First-principles data

| Compound | Space group | System | Functional | Result |
|---|---|---|---|---|
| ScAlN₂ | #156 | +1.6% biaxial strain in the (0001) plane | PBEsol | softest optical mode frequency at q = 0 (negative if unstable) 226.3 cm^-1 |
| TiRhNiAl | #99 | - | PBEsol | ρ × λ (directional average) 9.648 10⁻¹⁶ Ω m²; in-plane ρλ product 12.27 10⁻¹⁶ Ω m²; c-axis resistivity–mean free path product 6.757 10⁻¹⁶ Ω m²; νH 0.349; speed of sound (longitudinal, polycrystalline) 6.053 km/s; polycrystalline shear wave velocity 2.914 km/s |